First-principles data

film of cubic CaF2(111) on hexagonal MoS2(0001) / r²SCAN+rVV10 / work of separation per unit area 0.25 J m-2 / minimum interfacial distance 3.01 Å / interfacial dipole energy 0.13 eV
film of hexagonal WB2(0001) on orthorhombic Sr3Sn2O7(001) / r²SCAN+rVV10 (remark: this method failed a lab check: work of separation) / work of separation per unit area 2.80 J m-2
film of TaN(10-10) (P-6m2) on orthorhombic Mg2SiO4(100) / r²SCAN+rVV10 (remark: this method failed a lab check: work of separation) / work of separation per unit area 0.99 J m-2
film of tetragonal Sr4As2O(110) on monoclinic LaNbO4(22-1) / r²SCAN+rVV10 / work of separation per unit area 0.70 J m-2 / minimum interfacial distance 2.34 Å / interfacial dipole energy -1.11 eV
Ibam SiS2(100) on P-3m1 Ge2Sb2Te5(0001) / r²SCAN+rVV10 / work of separation per unit area 0.14 J m-2 / minimum interfacial distance 3.75 Å / interfacial dipole energy -0.06 eV
film of α-W(110) on rhombohedral NaErS2(10-14) / r²SCAN+rVV10 (remark: this method failed a lab check: work of separation) / work of separation per unit area 1.47 J m-2
I4/mcm SrS2(001) on P63/mmc MnTe(10-10) / r²SCAN+rVV10 / work of separation per unit area 1.01 J m-2 / minimum interfacial distance 2.45 Å / interfacial dipole energy 0.03 eV
Ti(0001) on an Al-terminated Ti2AlC(0001) substrate / r²SCAN+rVV10 (remark: this method failed its lab check) / interface separation energy 3.62 J m-2 / work of adhesion (limited to the metal's work of cohesion) 3.62 J m-2
Al(111) on a WSi-terminated W5Si3(110) substrate / r²SCAN+rVV10 (remark: this method failed its lab check) / interface separation energy 3.37 J m-2 / work of adhesion (limited to the metal's work of cohesion) 2.06 J m-2 / contact angle θ 0 degrees
film of rhombohedral BaTiO3(11-20) on cubic PbTiO3(110) / r²SCAN+rVV10 / work of separation per unit area 2.83 J m-2 / minimum interfacial distance 2.07 Å / interfacial dipole energy 0.41 eV
W(110) on a GaN(11−20) substrate / r²SCAN+rVV10 (remark: this method failed its lab check) / interface separation energy 3.07 J m-2 / work of adhesion (limited to the metal's work of cohesion) 3.07 J m-2 / contact angle θ 102 degrees
film of hexagonal Ti2GaC(0001) on InSe(0001) (P6_3/mmc) / r²SCAN+rVV10 (remark: this method failed a lab check: work of separation) / work of separation per unit area 2.47 J m-2
I4/mmm Pt2Si(100) on Fd-3m LiGa(100) / r²SCAN+rVV10 / work of separation per unit area 2.67 J m-2 / minimum interfacial distance 2.43 Å / work function difference (Pt2Si minus LiGa) 1.62 eV
Os(0001) on TiN(001) (rock salt structure) / r²SCAN+rVV10 / interface separation energy 2.74 J m-2 / work of adhesion (limited to the metal's work of cohesion) 2.74 J m-2 / contact angle θ 104 degrees / equilibrium interfacial distance d_0 2.28 Å
Cd(0001) on a C49-structured TiSi2(111) substrate / r²SCAN+rVV10 / interface separation energy 1.16 J m-2 / work of adhesion (limited to the metal's work of cohesion) 0.92 J m-2 / contact angle θ 0 degrees / equilibrium interfacial distance d_0 2.19 Å
P63/mmc Hf(0001) on P4mm PbTiO3(100) / r²SCAN+rVV10 (remark: this method failed a lab check: work of separation) / work of separation per unit area 3.15 J m-2